{"formula": "ScZrSi4", "sg": "F-43m", "xc": "MACE-MPA-0 (machine-learned potential)", "lowest Γ-point phonon frequency excluding acoustic modes (imaginary reported as negative) [cm^-1]": 81.41}
{"formula": "Hg2GeSiAs4", "sg": "I-4, #82", "case": "+2% axial strain along [001] at fixed cross-section", "xc": "r2SCAN", "lowest Γ-point phonon frequency excluding acoustic modes (imaginary reported as negative) [cm^-1]": 27.64}
{"formula": "MoGeO2", "sg": "C2/m", "case": "-3% biaxial strain in the (010) plane, other dimensions held", "xc": "HSE06", "remark": "doubtful; without LO-TO splitting", "highest optical phonon frequency at Γ [cm^-1]": 637}
{"formula": "InAlGa3PAs4", "sg": "Cm, #8", "xc": "PET-OMAD-S (machine-learned potential)", "polycrystalline shear modulus in the Voigt-Reuss-Hill approximation [GPa]": 34.34, "Young's modulus E in the Hill approximation [GPa]": 87.49, "highest zone-center phonon frequency of the computed cell [cm^-1]": 401.6, "E_mix (ref. InAl4PAs4 and InGa4PAs4, both Cm) [meV atom⁻¹]": -1.987, "Poisson's ratio ν_H in the Hill approximation": 0.274, "Vickers hardness H_V from an empirical formula [GPa]": 5.186}
{"formula": "Ca2BiInS5", "sg": "Cmc21, #36", "xc": "r2SCAN", "formation energy [eV/atom]": -1.37}
{"formula": "ZrIn2Zn", "sg": "I4/mmm, #139", "xc": "r2SCAN", "volume [Å^3/atom]": 20.6}
{"formula": "RbLiPdF6", "sg": "P312", "xc": "WC", "remark": "doubtful: it includes the strain energy of another functional's geometry", "formation energy [eV/atom]": -2.12}
{"formula": "Sc3ZrSn2", "sg": "P-4m2, #115", "xc": "PET-OMAD-S (machine-learned potential)", "lowest Γ-point phonon frequency excluding acoustic modes (imaginary reported as negative) [cm^-1]": 87.92}
{"formula": "Ga2Al4N5P", "sg": "P3m1, #156", "xc": "PET-OMat-S (machine-learned potential)", "second-order elastic constant C44 [GPa]": 82.36, "Poisson's ratio ν_H in the Hill approximation": 0.257, "Vickers hardness H_V from an empirical formula [GPa]": 13.20, "polycrystalline longitudinal sound velocity [km/s]": 8.254, "speed of sound (shear waves, polycrystal) [km/s]": 4.718, "θ_D^el [K]": 676.5}
{"formula": "HgSnSbBi", "sg": "R3m, #160", "xc": "MVS", "near-Fermi-level density of states (DOS, window half-width ≈ 0.2 eV) [states/eV per atom]": 0.240, "⟨v_F⟩ [10⁵ m/s]": 4.860}
{"formula": "NaCuHgSiS4", "sg": "I-4, #82", "xc": "r2SCAN+SOC", "formation energy [eV/atom]": -0.70}
{"formula": "HfFe5", "sg": "F-43m", "case": "at 7.5 GPa", "xc": "r2SCAN+SOC", "near-Fermi-level density of states (DOS, window half-width ≈ 0.2 eV) [states/eV per atom]": 0.377, "max. atomic spin moment m_s [μB]": 3.013, "largest magnitude of the atomic orbital moment μ_L [μB]": 0.044}